Simulation summary

We ran GGA-PBEsol on SnScBaF (P4/nmm, no. 129) and found that its E_f is -1.8 eV per atom.
We ran PET-MAD-S 1.6+D3(BJ) (machine-learned potential) on C4H6Cl10Sn4 (P-1, no. 2) and found that its E_f is -0.6 eV per atom.
We ran r²SCAN on FeHf2Si2 (Immm) and found that its E_f is -0.7 eV per atom.
We ran r²SCAN on Mg3Nb2O8 (C2/m) and found that its E_f is -3.0 eV per atom.